First-principles data

Cu3Se2 (P-421m), +0.75% biaxial strain in the (001) plane by DFT (PBEsol) => lattice constant a 6.282 Å, lattice constant c 4.295 Å, density 6.830 g/cm³, mean distance to the nearest neighbour 2.420 Å, shortest distance from Se to its first shell of neighbours 2.397 Å, longest distance from Se to its first shell of neighbours 2.510 Å; vs measured: unstrained Cu3Se2 (umangite, P-421m): density 6.604 g/cm³ (X-ray density); unstrained Cu3Se2 (umangite, tetragonal, P-421m): a = 6.402, c = 4.276 Å
S$_4$SnZr, two-dimensional structure, uniaxial strain ε$_{yy}$ = +3%, y in-plane and ⊥ shortest lattice vector by DFT (PBEsol) => lattice constant a 3.613 Å, lattice constant b 6.569 Å, mean distance to the nearest neighbour 2.543 Å, height between the outermost atoms 2.883 Å, shortest distance from Zr to its first shell of neighbours 2.542 Å, longest distance from Zr to its first shell of neighbours 2.642 Å
Fe$_6$GaSn (P$\bar{6}$m2, no. 187), FM spin arrangement by DFT (PBE) => lattice constant a 5.308 Å, lattice constant c 4.256 Å, density 8.372 g/cm³, mean distance to the nearest neighbour 2.522 Å
InAlSb2 (P3m1), +0.75% uniaxial strain along [11-20] by r2SCAN meta-GGA => lattice constant a 4.487 Å, lattice constant c 7.393 Å, density 4.940 g/cm³, mean distance to the nearest neighbour 2.720 Å, shortest distance from Sb to its first shell of neighbours 2.681 Å, longest distance from Sb to its first shell of neighbours 2.840 Å
AsIn$_4$PSb$_2$ (Cm, no. 8) by DFT (PBEsol) => lattice constant a 14.71 Å, lattice constant b 4.420 Å, lattice constant c 7.655 Å, density 5.481 g/cm³, mean distance to the nearest neighbour 2.642 Å, β of the conventional cell 100.0 °
BaO$_9$Sr$_2$Ti$_3$ (Cmmm, no. 65), (001) plane strained biaxially by +2% by DFT (PBEsol) => lattice constant a 5.669 Å, lattice constant b 16.98 Å, lattice constant c 3.880 Å, density 5.335 g/cm³, mean distance to the nearest neighbour 2.132 Å, shortest distance from Ba to its first shell of neighbours 2.817 Å
Mo$_3$Te$_8$W (Pmm2, no. 25), (010) plane strained biaxially by +1.6% by rev-vdW-DF2 => lattice constant a 3.591 Å, lattice constant b 13.95 Å, lattice constant c 6.222 Å, density 7.948 g/cm³, mean distance to the nearest neighbour 2.743 Å, shortest distance from Te to its first shell of neighbours 2.742 Å
Al3V3N8 (P-6) by DFT-LDA => lattice constant a 7.973 Å, lattice constant c 3.094 Å, density 3.372 g/cm³, mean distance to the nearest neighbour 1.767 Å, shortest distance from N to its first shell of neighbours 1.721 Å, longest distance from N to its first shell of neighbours 1.911 Å